Simulation summary

rhombohedral ordered Cd0.4Hg0.4Zn0.2Te [R3m], (0001)-plane biaxial strain: +1.5% by DFT (PBE) -> E(ε) − E(0) 3.012 meV per atom, mean in-plane stress (negative in compression) 0.965 GPa
rhombohedral Al2 Bi1 O6 Ti1 [R3] by DFT (PBEsol) -> mean atomic volume 10.3 Å³/atom
tetragonal La1 O4 Rb1 Ti1 [I4mm], (100)-plane biaxial strain: -2.4% by CHGNet 0.3.0 (machine-learned potential) -> E(ε) − E(0) 7.183 meV per atom, mean in-plane stress (negative in compression) -2.832 GPa
orthorhombic Gd1 Ge1 Li1 O4 [Pnma] by PBE+U -> largest atomic spin magnetic moment 6.840 μB
monoclinic ordered Ge2.5Sn0.5N4 [Pm], (100)-plane biaxial strain: -1% by DFT (PBEsol) -> CBM effective mass 0.21 m0
rhombohedral Ge1 O8 Ti3 [R3m], (0001)-plane biaxial strain: +2.4% by rigid-ion Morse (force field) -> mean atomic volume 23.2 Å³/atom
tetragonal Hf1 O6 Ru1 Sr2 [P4/mmm] by DFT (PBE) -> near-Fermi-level density of states (DOS, window half-width ≈ 0.2 eV) 0.238 states/eV per atom, spin polarization near the Fermi level -65.87 %, largest atomic spin magnetic moment 1.393 μB
orthorhombic Si1 W2 [Ibam] by DFT (PBE) -> near-Fermi-level density of states (DOS, window half-width ≈ 0.4 eV) 0.583 states/eV per atom